Simulation summary

inward hopping of P at the Si termination of CoSi2(111), phosphorus at 2.0 atoms per nm², moving from its lowest energy minimum at depths up to 2.58 Å to its lowest at depths of 2.58 to 5.16 Å by rev-vdW-DF2 (remark: not checked against measurements; the thin clean slab is slightly more stable with its upper planes slid; metastable, as a structure with a displaced host atom lies over 1 eV lower; a whole plane shifted sideways, so it may depend on the slab's size; a lower minimum on the outer side makes the barrier from there higher; the saddle leads to a state with a displaced host atom; not the effective barrier, as the route passes a lower minimum that would trap the atom) => saddle-point energy relative to the initial site, ZPE not included 0.60 eV
C migration toward the Ni/Si-terminated (010) face of NiSi from just beneath it, b < a < c, 1.7 C/nm², deeper (2.15–4.3 Å) to shallower (≤ 2.15 Å) most stable site by RPBE on rescaled rev-vdW-DF2 geometries (remark: not checked against measurements; metastable, as a structure with a displaced host atom lies lower; the saddle leads to a state with a displaced host atom; not the effective barrier, as the route passes a lower minimum that would trap the atom) => saddle-point energy relative to the initial site, ZPE not included 0.32 eV